With r2SCAN, we obtain for Sc5Si2Bi [I4/mcm] a field gradient Vzz (Si) of 2.54 ×10²¹ V/m², a field gradient's asymmetry (Si) of 0.19, a field gradient Vzz (Bi) of 10.1 ×10²¹ V/m², a field gradient's asymmetry (Bi) of 0.00, a quadrupole coupling size (Bi) of 103 MHz and a highest NQR line (Bi) of 17.2 MHz.